Relaxed structures from a DFT study of the reaction MeOH → OMe* + H* (dissociative adsorption) on W(110), with half a layer of O in threefold hollows (2×1)

They can include metastable forms and reference structures, such as a clean host or a free molecule. Learned potentials proposed many of the starting structures, and made any amorphous part.

A slab (CH4O9W64), relaxed in r2SCAN+rVV10 with the first 32 atoms held:
78
Lattice="10.9511 0 0 -3.6504 10.3248 0 0 0 25" pbc="T T F"
W 0.913 1.291 6
W 3.65 1.291 6
W 6.388 1.291 6
W 9.126 1.291 6
W 0 3.872 6
W 2.738 3.872 6
W 5.475 3.872 6
W 8.213 3.872 6
W -0.913 6.453 6
W 1.825 6.453 6
W 4.563 6.453 6
W 7.301 6.453 6
W -1.825 9.034 6
W 0.913 9.034 6
W 3.65 9.034 6
W 6.388 9.034 6
W 0 0 8.235
W 2.738 0 8.235
W 5.476 0 8.235
W 8.213 0 8.235
W -0.913 2.581 8.235
W 1.825 2.581 8.235
W 4.563 2.581 8.235
W 7.301 2.581 8.235
W -1.825 5.162 8.235
W 0.913 5.162 8.235
W 3.65 5.162 8.235
W 6.388 5.162 8.235
W -2.738 7.744 8.235
W 0 7.744 8.235
W 2.738 7.744 8.235
W 5.475 7.744 8.235
W 0.903 1.299 10.498
W 3.638 1.308 10.473
W 6.369 1.311 10.506
W 9.105 1.301 10.459
W -0.007 3.88 10.494
W 2.734 3.876 10.472
W 5.468 3.883 10.508
W 8.196 3.886 10.456
W -0.921 6.462 10.497
W 1.809 6.462 10.457
W 4.555 6.465 10.497
W 7.286 6.475 10.451
W -1.835 9.044 10.496
W 0.894 9.041 10.456
W 3.637 9.044 10.501
W 6.367 9.05 10.463
W 5.369 0.064 12.647
W 10.839 0.078 12.665
W 1.812 2.545 12.701
W 7.313 2.559 12.706
W 9.922 2.666 12.657
W 0.934 5.133 12.713
W 3.559 5.244 12.652
W 6.412 5.154 12.694
W 9.037 5.249 12.653
W 0.017 7.712 12.713
W 5.486 7.725 12.716
W 2.64 7.819 12.666
W 8.112 7.83 12.659
W -0.909 10.286 12.7
W 4.565 10.304 12.721
W 4.43 2.61 12.789
O 1.336 0.897 13.862
O 6.794 0.906 13.87
O 0.424 3.477 13.854
O 6.016 3.569 13.89
O -0.487 6.064 13.857
O 4.993 6.068 13.852
O -1.402 8.641 13.856
O 4.062 8.649 13.864
O 4.195 2.414 15.03
H 5.023 2.859 15.288
H 2.9 0.959 15.657
H 4.627 0.502 15.756
C 3.9 1.304 15.903
H 3.925 1.658 16.933

A slab (CH4O9W64), relaxed in r2SCAN+rVV10 with the first 32 atoms held:
78
Lattice="10.9511 0 0 -3.6504 10.3248 0 0 0 25" pbc="T T F"
W 0.913 1.291 6
W 3.65 1.291 6
W 6.388 1.291 6
W 9.126 1.291 6
W 0 3.872 6
W 2.738 3.872 6
W 5.475 3.872 6
W 8.213 3.872 6
W -0.913 6.453 6
W 1.825 6.453 6
W 4.563 6.453 6
W 7.301 6.453 6
W -1.825 9.034 6
W 0.913 9.034 6
W 3.65 9.034 6
W 6.388 9.034 6
W 0 0 8.235
W 2.738 0 8.235
W 5.476 0 8.235
W 8.213 0 8.235
W -0.913 2.581 8.235
W 1.825 2.581 8.235
W 4.563 2.581 8.235
W 7.301 2.581 8.235
W -1.825 5.162 8.235
W 0.913 5.162 8.235
W 3.65 5.162 8.235
W 6.388 5.162 8.235
W -2.738 7.744 8.235
W 0 7.744 8.235
W 2.738 7.744 8.235
W 5.475 7.744 8.235
W 0.902 1.296 10.498
W 3.631 1.304 10.466
W 6.37 1.31 10.509
W 9.109 1.303 10.462
W -0.001 3.876 10.502
W 2.723 3.878 10.467
W 5.469 3.883 10.506
W 8.197 3.882 10.463
W -0.923 6.461 10.498
W 1.805 6.466 10.452
W 4.557 6.467 10.489
W 7.285 6.468 10.46
W -1.836 9.04 10.493
W 0.896 9.045 10.458
W 3.64 9.046 10.499
W 6.368 9.045 10.462
W 3.557 5.279 12.622
W 5.374 0.081 12.667
W 10.853 0.086 12.66
W 1.849 2.58 12.745
W 4.472 2.636 12.706
W 7.319 2.56 12.722
W 9.946 2.671 12.666
W 0.93 5.143 12.713
W 6.403 5.132 12.716
W 9.033 5.242 12.663
W 0.019 7.714 12.713
W 5.489 7.722 12.716
W 2.641 7.83 12.665
W 8.113 7.828 12.661
W -0.91 10.284 12.693
W 4.576 10.303 12.718
O 1.347 0.871 13.878
O 6.814 0.903 13.868
O 0.426 3.499 13.881
O 5.923 3.497 13.886
O -0.487 6.069 13.861
O 4.993 6.063 13.859
O -1.395 8.641 13.855
O 4.073 8.652 13.863
O 3.185 2.618 14.763
H 2.956 1.741 15.114
H 3.626 4.505 15.447
C 3.126 3.615 15.825
H 2.083 3.824 16.059
H 3.667 3.233 16.688

A slab (CH4O9W64), relaxed in r2SCAN+rVV10 with the first 32 atoms held:
78
Lattice="10.9511 0 0 -3.6504 10.3248 0 0 0 25" pbc="T T F"
W 0.913 1.291 6
W 3.65 1.291 6
W 6.388 1.291 6
W 9.126 1.291 6
W 0 3.872 6
W 2.738 3.872 6
W 5.475 3.872 6
W 8.213 3.872 6
W -0.913 6.453 6
W 1.825 6.453 6
W 4.563 6.453 6
W 7.301 6.453 6
W -1.825 9.034 6
W 0.913 9.034 6
W 3.65 9.034 6
W 6.388 9.034 6
W 0 0 8.235
W 2.738 0 8.235
W 5.476 0 8.235
W 8.213 0 8.235
W -0.913 2.581 8.235
W 1.825 2.581 8.235
W 4.563 2.581 8.235
W 7.301 2.581 8.235
W -1.825 5.162 8.235
W 0.913 5.162 8.235
W 3.65 5.162 8.235
W 6.388 5.162 8.235
W -2.738 7.744 8.235
W 0 7.744 8.235
W 2.738 7.744 8.235
W 5.475 7.744 8.235
W 0.901 1.297 10.495
W 3.639 1.307 10.47
W 6.369 1.309 10.505
W 9.105 1.301 10.459
W -0.009 3.882 10.493
W 2.735 3.878 10.468
W 5.468 3.883 10.508
W 8.196 3.885 10.457
W -0.922 6.462 10.498
W 1.808 6.464 10.457
W 4.555 6.465 10.499
W 7.285 6.473 10.454
W -1.836 9.043 10.495
W 0.895 9.041 10.455
W 3.64 9.044 10.501
W 6.369 9.05 10.467
W 5.367 0.067 12.649
W 3.555 5.244 12.649
W 10.847 0.086 12.672
W 1.803 2.552 12.677
W 7.307 2.555 12.705
W 9.924 2.662 12.659
W 0.929 5.135 12.712
W 6.406 5.14 12.701
W 9.031 5.247 12.658
W 0.019 7.712 12.714
W 5.489 7.722 12.719
W 2.64 7.82 12.667
W 8.114 7.827 12.661
W -0.907 10.286 12.695
W 4.572 10.3 12.719
W 4.435 2.62 12.791
O 1.379 0.91 13.881
O 6.803 0.898 13.865
O 0.423 3.479 13.85
O 5.973 3.54 13.877
O -0.492 6.063 13.857
O 4.989 6.065 13.85
O -1.402 8.637 13.854
O 4.064 8.647 13.863
O 3.916 2.36 15.033
H 3.144 1.782 15.121
H 5.188 1.04 16.043
H 5.666 2.755 16.014
C 4.834 2.068 16.12
H 4.314 2.237 17.061

A slab (CH4O9W64), relaxed in r2SCAN+rVV10 with the first 32 atoms held:
78
Lattice="10.9511 0 0 -3.6504 10.3248 0 0 0 25" pbc="T T F"
W 0.913 1.291 6
W 3.65 1.291 6
W 6.388 1.291 6
W 9.126 1.291 6
W 0 3.872 6
W 2.738 3.872 6
W 5.476 3.872 6
W 8.213 3.872 6
W -0.913 6.453 6
W 1.825 6.453 6
W 4.563 6.453 6
W 7.301 6.453 6
W -1.825 9.034 6
W 0.913 9.034 6
W 3.65 9.034 6
W 6.388 9.034 6
W 0 0 8.235
W 2.738 0 8.235
W 5.476 0 8.235
W 8.213 0 8.235
W -0.913 2.581 8.235
W 1.825 2.581 8.235
W 4.563 2.581 8.235
W 7.301 2.581 8.235
W -1.825 5.162 8.235
W 0.913 5.162 8.235
W 3.65 5.162 8.235
W 6.388 5.162 8.235
W -2.738 7.744 8.235
W 0 7.744 8.235
W 2.738 7.744 8.235
W 5.476 7.744 8.235
W 0.906 1.299 10.494
W 3.647 1.295 10.471
W 6.38 1.302 10.508
W 9.109 1.304 10.456
W -0.009 3.88 10.497
W 2.722 3.881 10.458
W 5.468 3.884 10.497
W 8.199 3.894 10.451
W -0.922 6.463 10.495
W 1.807 6.459 10.455
W 4.55 6.463 10.5
W 7.279 6.469 10.462
W -1.835 9.042 10.497
W 6.367 9.044 10.458
W 0.9 9.052 10.474
W 3.631 9.054 10.506
W 2.632 7.805 12.646
W 10.834 0.085 12.657
W 1.847 2.551 12.713
W 7.325 2.572 12.694
W 4.473 2.66 12.651
W 9.95 2.669 12.653
W 0.93 5.131 12.713
W 6.398 5.144 12.716
W 3.552 5.24 12.667
W 9.024 5.249 12.658
W 0.002 7.705 12.699
W 5.478 7.722 12.721
W 8.101 7.822 12.665
W -0.925 10.288 12.701
W 4.575 10.302 12.705
W 5.341 0.03 12.791
O 1.336 0.896 13.853
O 6.93 0.989 13.89
O 0.426 3.483 13.857
O 5.906 3.487 13.851
O -0.49 6.061 13.856
O 4.976 6.068 13.864
O -1.403 8.641 13.862
O 4.055 8.649 13.869
O 1.468 10.15 15.028
H 5.95 0.261 15.29
H 0.145 8.72 15.657
H 1.863 8.231 15.755
C 1.152 9.048 15.902
H 1.185 9.403 16.932

A slab (CH4O9W64), relaxed in r2SCAN+rVV10 with the first 32 atoms held:
78
Lattice="10.9511 0 0 -3.6504 10.3248 0 0 0 25" pbc="T T F"
W 0.913 1.291 6
W 3.65 1.291 6
W 6.388 1.291 6
W 9.126 1.291 6
W 0 3.872 6
W 2.738 3.872 6
W 5.475 3.872 6
W 8.213 3.872 6
W -0.913 6.453 6
W 1.825 6.453 6
W 4.563 6.453 6
W 7.301 6.453 6
W -1.825 9.034 6
W 0.913 9.034 6
W 3.65 9.034 6
W 6.388 9.034 6
W 0 0 8.235
W 2.738 0 8.235
W 5.476 0 8.235
W 8.213 0 8.235
W -0.913 2.581 8.235
W 1.825 2.581 8.235
W 4.563 2.581 8.235
W 7.301 2.581 8.235
W -1.825 5.162 8.235
W 0.913 5.162 8.235
W 3.65 5.162 8.235
W 6.388 5.162 8.235
W -2.738 7.744 8.235
W 0 7.744 8.235
W 2.738 7.744 8.235
W 5.475 7.744 8.235
W 0.899 1.292 10.481
W 3.63 1.298 10.464
W 6.381 1.296 10.499
W 9.114 1.302 10.456
W -0.01 3.88 10.492
W 2.723 3.886 10.478
W 5.462 3.884 10.516
W 8.194 3.885 10.457
W -0.928 6.467 10.497
W 1.808 6.465 10.458
W 4.554 6.466 10.504
W 7.279 6.469 10.463
W -1.839 9.039 10.495
W 0.901 9.047 10.464
W 3.64 9.046 10.504
W 6.371 9.046 10.456
W 5.38 0.093 12.693
W 10.867 0.111 12.651
W 1.793 2.584 12.709
W 4.497 2.621 12.683
W 7.32 2.559 12.702
W 9.951 2.686 12.656
W 6.386 5.127 12.716
W 0.871 5.184 12.69
W 9.007 5.248 12.667
W 3.501 5.269 12.7
W 0.008 7.74 12.719
W 5.481 7.705 12.715
W 2.64 7.794 12.67
W 8.108 7.851 12.666
W -0.928 10.313 12.71
W 4.585 10.297 12.71
O 1.359 0.911 13.893
H 4.194 0.875 13.887
O 6.875 0.897 13.872
O 0.417 3.541 13.864
O 5.957 3.479 13.883
O -0.531 6.093 13.858
O 5.003 6.071 13.885
O -1.411 8.639 13.87
O 4.057 8.644 13.854
O 3.262 3.528 14.107
C 3.35 3.481 15.552
H 4.3 3.921 15.85
H 3.29 2.439 15.866
H 2.51 4.047 15.952

A slab (CH4O9W64), relaxed in r2SCAN+rVV10 with the first 32 atoms held:
78
Lattice="10.9511 0 0 -3.6504 10.3248 0 0 0 25" pbc="T T F"
W 0.913 1.291 6
W 3.65 1.291 6
W 6.388 1.291 6
W 9.126 1.291 6
W 0 3.872 6
W 2.738 3.872 6
W 5.475 3.872 6
W 8.213 3.872 6
W -0.913 6.453 6
W 1.825 6.453 6
W 4.563 6.453 6
W 7.301 6.453 6
W -1.825 9.034 6
W 0.913 9.034 6
W 3.65 9.034 6
W 6.388 9.034 6
W 0 0 8.235
W 2.738 0 8.235
W 5.476 0 8.235
W 8.213 0 8.235
W -0.913 2.581 8.235
W 1.825 2.581 8.235
W 4.563 2.581 8.235
W 7.301 2.581 8.235
W -1.825 5.162 8.235
W 0.913 5.162 8.235
W 3.65 5.162 8.235
W 6.388 5.162 8.235
W -2.738 7.744 8.235
W 0 7.744 8.235
W 2.738 7.744 8.235
W 5.475 7.744 8.235
W 0.904 1.3 10.499
W 3.636 1.304 10.455
W 6.372 1.292 10.484
W 9.106 1.297 10.462
W -0.021 3.887 10.519
W 2.722 3.882 10.455
W 5.468 3.879 10.488
W 8.203 3.885 10.48
W -0.919 6.465 10.503
W 1.805 6.468 10.463
W 4.547 6.468 10.491
W 7.285 6.467 10.463
W -1.831 9.043 10.502
W 0.892 9.048 10.459
W 3.636 9.043 10.499
W 6.373 9.049 10.461
W 5.385 0.109 12.655
W 10.853 0.101 12.674
W 1.847 2.559 12.705
W 7.287 2.579 12.715
W 9.978 2.606 12.685
W 4.484 2.693 12.654
W 0.911 5.136 12.712
W 6.321 5.171 12.682
W 3.533 5.255 12.66
W 8.978 5.263 12.732
W 0.003 7.707 12.711
W 2.628 7.841 12.672
W 5.468 7.751 12.709
W 8.104 7.817 12.669
W -0.894 10.293 12.714
W 4.569 10.319 12.714
O 1.352 0.9 13.863
O 6.832 0.904 13.885
O 0.471 3.471 13.874
O 5.904 3.515 13.877
O -0.423 6.074 13.901
O 4.958 6.103 13.862
H 7.85 6.155 13.884
O -1.399 8.658 13.861
O 4.052 8.666 13.859
O 8.753 3.503 14.113
C 8.83 3.46 15.557
H 8.778 2.418 15.873
H -1.178 3.91 15.861
H 7.981 4.021 15.947

A slab (CH4O9W64), relaxed in r2SCAN+rVV10 with the first 32 atoms held:
78
Lattice="10.9511 0 0 -3.6504 10.3248 0 0 0 25" pbc="T T F"
W 0.913 1.291 6
W 3.65 1.291 6
W 6.388 1.291 6
W 9.126 1.291 6
W 0 3.872 6
W 2.738 3.872 6
W 5.475 3.872 6
W 8.213 3.872 6
W -0.913 6.453 6
W 1.825 6.453 6
W 4.563 6.453 6
W 7.301 6.453 6
W -1.825 9.034 6
W 0.913 9.034 6
W 3.65 9.034 6
W 6.388 9.034 6
W 0 0 8.235
W 2.738 0 8.235
W 5.476 0 8.235
W 8.213 0 8.235
W -0.913 2.581 8.235
W 1.825 2.581 8.235
W 4.563 2.581 8.235
W 7.301 2.581 8.235
W -1.825 5.162 8.235
W 0.913 5.162 8.235
W 3.65 5.162 8.235
W 6.388 5.162 8.235
W -2.738 7.744 8.235
W 0 7.744 8.235
W 2.738 7.744 8.235
W 5.475 7.744 8.235
W 0.899 1.293 10.481
W 3.63 1.298 10.465
W 6.381 1.297 10.499
W 9.114 1.302 10.456
W -0.01 3.88 10.492
W 2.723 3.886 10.479
W 5.462 3.884 10.516
W 8.194 3.885 10.457
W -0.927 6.467 10.497
W 1.808 6.465 10.458
W 4.553 6.466 10.504
W 7.279 6.47 10.463
W -1.838 9.04 10.496
W 0.901 9.047 10.465
W 3.64 9.047 10.504
W 6.371 9.046 10.456
W 5.38 0.094 12.693
W 10.866 0.112 12.651
W 1.793 2.584 12.711
W 4.495 2.621 12.683
W 7.32 2.559 12.702
W 9.951 2.686 12.656
W 6.384 5.127 12.715
W 0.871 5.184 12.691
W 9.007 5.249 12.666
W 3.502 5.267 12.702
W 0.008 7.741 12.719
W 5.481 7.705 12.715
W 2.639 7.797 12.669
W 8.108 7.851 12.666
W -0.929 10.313 12.71
W 4.584 10.297 12.711
O 1.36 0.912 13.894
H 4.201 0.889 13.885
O 6.876 0.899 13.873
O 0.417 3.542 13.865
O 5.958 3.481 13.884
O -0.532 6.095 13.858
O 5.002 6.072 13.886
O -1.411 8.641 13.87
O 4.058 8.645 13.854
O 3.261 3.526 14.111
C 3.353 3.461 15.555
H 4.343 3.802 15.85
H 3.19 2.428 15.862
H 2.575 4.104 15.965

A slab (CH4O9W64), relaxed in r2SCAN+rVV10 with the first 32 atoms held:
78
Lattice="10.9511 0 0 -3.6504 10.3248 0 0 0 25" pbc="T T F"
W 0.913 1.291 6
W 3.65 1.291 6
W 6.388 1.291 6
W 9.126 1.291 6
W 0 3.872 6
W 2.738 3.872 6
W 5.476 3.872 6
W 8.213 3.872 6
W -0.913 6.453 6
W 1.825 6.453 6
W 4.563 6.453 6
W 7.301 6.453 6
W -1.825 9.034 6
W 0.913 9.034 6
W 3.65 9.034 6
W 6.388 9.034 6
W 0 0 8.235
W 2.738 0 8.235
W 5.476 0 8.235
W 8.213 0 8.235
W -0.913 2.581 8.235
W 1.825 2.581 8.235
W 4.563 2.581 8.235
W 7.301 2.581 8.235
W -1.825 5.162 8.235
W 0.913 5.162 8.235
W 3.65 5.162 8.235
W 6.388 5.162 8.235
W -2.738 7.744 8.235
W 0 7.744 8.235
W 2.738 7.744 8.235
W 5.476 7.744 8.235
W 0.897 1.304 10.491
W 3.634 1.304 10.462
W 6.381 1.302 10.503
W 9.106 1.305 10.462
W -0.015 3.88 10.499
W 2.722 3.887 10.461
W 5.469 3.881 10.502
W 8.193 3.886 10.459
W -0.929 6.455 10.483
W 1.805 6.461 10.462
W 4.554 6.462 10.499
W 7.286 6.466 10.455
W -1.832 9.041 10.488
W 0.903 9.048 10.479
W 3.63 9.049 10.518
W 6.372 9.045 10.456
W 2.672 0.009 12.682
W 5.328 0.102 12.731
W 10.834 0.094 12.66
W 7.303 2.546 12.71
W 1.817 2.589 12.707
W 4.455 2.656 12.668
W 9.928 2.678 12.671
W 6.408 5.131 12.715
W 0.918 5.157 12.713
W 3.553 5.265 12.674
W 9.036 5.272 12.654
W -0.013 7.743 12.714
W 5.497 7.722 12.705
W 2.677 7.769 12.684
W 8.134 7.857 12.653
W 4.561 10.299 12.712
O 1.308 0.942 13.863
O 6.877 0.912 13.901
H 4.193 0.984 13.884
O 0.4 3.506 13.857
O 5.901 3.496 13.86
O -0.468 6.068 13.884
O 5.003 6.063 13.863
O 4.121 8.636 13.874
O -1.396 8.678 13.877
O 1.453 8.664 14.112
C 1.527 8.618 15.556
H 1.484 7.575 15.869
H 2.465 9.076 15.863
H 0.672 9.17 15.946
